Computed values

* amorphous SiO2 sandwiched between W(110) electrodes with 1.8 additional O atoms/nm², O atom (bonded to 1 Si at 1.58 Å and 1 Al at 1.74 Å with an angle of 142°; bonded to the added Al; 3.6 Å into the amorphous SiO2 from the electrode's outer plane) at Al on Si's site (3.0 Å into the amorphous SiO2 from the electrode's outer plane) in a stack: PBEsol ΔSCF on r2SCAN geometries (remark: atoms' shifts narrowly missed their lab check; one small model of the interface; the stack has a lower, rebuilt form; includes a wider rearrangement of the stack) ΔEB(O 1s) relative to the same atom in the defect-free system -1.01 eV, initial-state part of the defect-induced O 1s BE shift (same atom, with vs. without the defect) -1.01 eV, final-state component of the O 1s CLS vs. the same atom in the defect-free cell 0.00 eV
* a single Ta adatom at a B step (with a triangular microfacet) of Rh(111): PBEsol (remark: the same calculation in r2SCAN+rVV10 missed its lab check on barriers; the adatom is metastable, as it's lower once it enters or rearranges the surface; it may sink or react before it hops) terrace hopping barrier, upper terrace 0.415 eV, diffusion barrier for hopping along the lower step edge 0.521 eV, energy barrier for an adatom at the upper step edge to hop down to the lower terrace 0.838 eV, Ehrlich–Schwöbel barrier via hopping (saddle-point energy at the step minus that on the terrace) 0.999 eV, push-out barrier for step descent, from the upper edge 0.045 eV, Ehrlich–Schwöbel barrier via atomic exchange (saddle-point energy at the step minus that on the terrace) 0.206 eV
* reaction 1/3 ScSi(s) + SiH3Cl(g) → 1/3 ScCl3(s) + 4/3 Si(s) + 3/2 H2(g): r2SCAN+rVV10//rev-vdW-DF2 (remark: not checked against measurements) electronic contribution to the reaction energy -1.18 eV, ΔG at 200 °C with each gas at 1 bar -1.29 eV, ΔG at 300 °C with each gas at 1 bar -1.30 eV, ΔG at 400 °C with each gas at 1 bar -1.32 eV
* Ni3Si (trinickel silicide) (#221), Mg in solid solution, chemical potentials bounded by the elemental phases or spontaneous vacancy formation, competing compounds not considered: r2SCAN (remark: this method missed its lab check; this route is in doubt) equilibrium activation energy Q for diffusion via Ni vacancies in the Ni-rich limit, measured from its lowest-energy site 3.54 eV, equilibrium activation energy Q for diffusion via Ni vacancies in the Si-rich limit, measured from its lowest-energy site 1.99 eV